Simulation summary

manganese disulfide [Fd$\bar{3}$m], ε_[111] = +1.5%, uniaxial | SCAN | magnetic moment per atom 0.99 Bohr magnetons per atom